Simulation summary

* bare Mo(110), methanethiol adsorbed, 1.12 nm² cell: transition-state theory on r2SCAN+rVV10 Arrhenius parameter Ea of molecular desorption at 250 °C 1.70 eV, log10 of the pre-exponential factor for molecular desorption in s⁻¹ at 250 °C 17.2, decadic logarithm of the molecular desorption rate constant in s⁻¹ at 150 °C -3.1, decadic logarithm of the molecular desorption rate constant in s⁻¹ at 250 °C 0.8, decadic logarithm of the molecular desorption rate constant in s⁻¹ at 350 °C 3.4, decadic logarithm of the molecular desorption rate constant in s⁻¹ at 450 °C 5.3
* amorphous SiO₂ surface with an OH density of 4.1 nm⁻², WCl5 adsorbed on a full inhibitor layer of acetic acid (bound by AcOH + OH* → C2H3O2* + H2O; 3.4 per nm²), less one molecule per cell,, 1.45 nm² cell: transition-state theory on optB88-vdW//r2SCAN+rVV10 (remark: not checked against measurements; one patch of a glass that a learned potential made; the slab has a lower form; with estimated vibrations) Arrhenius parameter Ea of molecular desorption at 400 °C 1.28 eV, decadic logarithm of the molecular desorption rate constant in s⁻¹ at 250 °C 5.5, decadic logarithm of the molecular desorption rate constant in s⁻¹ at 400 °C 8.3, decadic logarithm of the molecular desorption rate constant in s⁻¹ at 550 °C 10.0
* clean W(110) surface, WCl5 adsorbed on a full inhibitor layer of acetylacetone (enol) (bound by Hacac → C5H7O2* + ½ H2; 2.7 per nm²), 1.48 nm² cell: transition-state theory on optB88-vdW//r2SCAN+rVV10 (remark: not checked against measurements; the adsorbed precursor is ionized, so this holds only at about one per cell; with estimated vibrations) Arrhenius parameter Ea of molecular desorption at 400 °C 0.94 eV, decadic logarithm of the molecular desorption rate constant in s⁻¹ at 250 °C 7.8, decadic logarithm of the molecular desorption rate constant in s⁻¹ at 400 °C 9.9, decadic logarithm of the molecular desorption rate constant in s⁻¹ at 550 °C 11.2
* a-Si₃N₄ surface bearing 4.3 NH₂ groups and 4.3 NH groups per nm², tetrakis(dimethylamido)titanium adsorbed on a full inhibitor layer of acetic acid (bound by AcOH + NH2* → C2H3O2* + NH3; 4.3 per nm²), less one molecule per cell,, 1.16 nm² cell: transition-state theory on r2SCAN+rVV10 (remark: not checked against measurements; one patch of a glass that a learned potential made; the slab has a lower form; with estimated vibrations) Arrhenius parameter Ea of molecular desorption at 250 °C 0.77 eV, log10 of the pre-exponential factor for molecular desorption in s⁻¹ at 250 °C 18.8, decadic logarithm of the molecular desorption rate constant in s⁻¹ at 150 °C 9.7, decadic logarithm of the molecular desorption rate constant in s⁻¹ at 250 °C 11.4, decadic logarithm of the molecular desorption rate constant in s⁻¹ at 350 °C 12.6
* clean Cu(111) surface, tetrakis(dimethylamido)hafnium adsorbed on a full inhibitor layer of diethyl sulfide (bound by Et2S → C4H9S* + ½ H2; 2.7 per nm²), less one molecule per cell,, 1.48 nm² cell: transition-state theory on optB88-vdW//r2SCAN+rVV10 (remark: not checked against measurements; with estimated vibrations) Arrhenius parameter Ea of molecular desorption at 250 °C 1.08 eV, decadic logarithm of the molecular desorption rate constant in s⁻¹ at 150 °C 6.2, decadic logarithm of the molecular desorption rate constant in s⁻¹ at 250 °C 8.7, decadic logarithm of the molecular desorption rate constant in s⁻¹ at 350 °C 10.4
* O-terminated TiN(111) with 1 ML O on the sites of the next N layer and H on 1/3 of the O atoms, tricarbonyl(trimethylenemethane)ruthenium adsorbed on a full inhibitor layer of trimethoxy(propyl)silane (bound by Si(nPr)(OMe)3 + H* → SiC5H13O2* + CH4O; 1.8 per nm²), 1.62 nm² cell: transition-state theory on r2SCAN+rVV10 (remark: not checked against measurements; with estimated vibrations) Arrhenius parameter Ea of molecular desorption at 250 °C 0.53 eV, log10 of the pre-exponential factor for molecular desorption in s⁻¹ at 250 °C 17.6, decadic logarithm of the molecular desorption rate constant in s⁻¹ at 150 °C 11.2, decadic logarithm of the molecular desorption rate constant in s⁻¹ at 250 °C 12.4
* amorphous Al₂O₃ surface with an OH density of 7.2 nm⁻², GeH4 adsorbed, 1.11 nm² cell: transition-state theory on r2SCAN+rVV10 (remark: not checked against measurements; includes a surface proton's move; one patch of a glass that a learned potential made; the slab has a lower form) Arrhenius parameter Ea of molecular desorption at 250 °C 0.30 eV, log10 of the pre-exponential factor for molecular desorption in s⁻¹ at 250 °C 14.5, decadic logarithm of the molecular desorption rate constant in s⁻¹ at 150 °C 10.9, decadic logarithm of the molecular desorption rate constant in s⁻¹ at 250 °C 11.6, decadic logarithm of the molecular desorption rate constant in s⁻¹ at 350 °C 12.1, decadic logarithm of the molecular desorption rate constant in s⁻¹ at 450 °C 12.4
* clean Ru(0001) surface, bis(ethylcyclopentadienyl)ruthenium adsorbed on a full inhibitor layer of trimethylamine (bound by NMe3 → C3H8N* + ½ H2; 3.2 per nm²), 1.57 nm² cell: transition-state theory on r2SCAN+rVV10 (remark: not checked against measurements; with estimated vibrations) Arrhenius parameter Ea of molecular desorption at 250 °C 0.72 eV, log10 of the pre-exponential factor for molecular desorption in s⁻¹ at 250 °C 18.2, decadic logarithm of the molecular desorption rate constant in s⁻¹ at 150 °C 9.6, decadic logarithm of the molecular desorption rate constant in s⁻¹ at 250 °C 11.3, decadic logarithm of the molecular desorption rate constant in s⁻¹ at 350 °C 12.4
* amorphous WO3 with 4.1 OH per nm² (a model of tungsten's native oxide), dichlorobis(cyclopentadienyl)hafnium adsorbed, 1.46 nm² cell: transition-state theory on HSE06-D3(BJ)//r2SCAN+rVV10 (remark: not checked against measurements; one patch of a glass that a learned potential made) Arrhenius parameter Ea of molecular desorption at 250 °C 1.14 eV, decadic logarithm of the molecular desorption rate constant in s⁻¹ at 150 °C 4.2, decadic logarithm of the molecular desorption rate constant in s⁻¹ at 250 °C 6.8, decadic logarithm of the molecular desorption rate constant in s⁻¹ at 350 °C 8.6, decadic logarithm of the molecular desorption rate constant in s⁻¹ at 450 °C 9.8
* hydroxylated monoclinic ZrO2(-111), with 4.5 bridging OH per nm², tetrakis(dimethylamido)hafnium adsorbed on a full inhibitor layer of aniline (bound by aniline + OH* → C6H6N* + H2O; 2.3 per nm²), 1.33 nm² cell: transition-state theory on optB88-vdW//r2SCAN+rVV10 (remark: not checked against measurements; it binds more strongly between the inhibitors; rates may be too high at low temperature; with estimated vibrations) Arrhenius parameter Ea of molecular desorption at 250 °C 1.12 eV, decadic logarithm of the molecular desorption rate constant in s⁻¹ at 150 °C 5.7, decadic logarithm of the molecular desorption rate constant in s⁻¹ at 250 °C 8.3, decadic logarithm of the molecular desorption rate constant in s⁻¹ at 350 °C 10.0
* amorphous HfO₂ surface with an OH density of 6.7 nm⁻², butylamine adsorbed, 1.19 nm² cell: transition-state theory on rev-vdW-DF2//r2SCAN+rVV10 (remark: not checked against measurements; one patch of a glass that a learned potential made) Arrhenius parameter Ea of molecular desorption at 250 °C 1.18 eV, decadic logarithm of the molecular desorption rate constant in s⁻¹ at 150 °C 4.2, decadic logarithm of the molecular desorption rate constant in s⁻¹ at 250 °C 6.9, decadic logarithm of the molecular desorption rate constant in s⁻¹ at 350 °C 8.7, decadic logarithm of the molecular desorption rate constant in s⁻¹ at 450 °C 10.0